According to DD-PBE0 on HSE06 geometries, the S_As–Ga_As center in zinc-blende GaAs (F-43m, No. 216) (charge +1, spin 1, about Cs symmetry, nucleus: As with 4 Ga at 2.45 to 2.47 Å, 4.02 Å from the atom with the most spin, mean of 2 alike) (remark: the ground state is unsure) has a quadrupole coupling eQVzz/h of ⁷⁵As of 15.8 MHz and a net spin on the atom (in its Voronoi cell) of 0.065 electrons.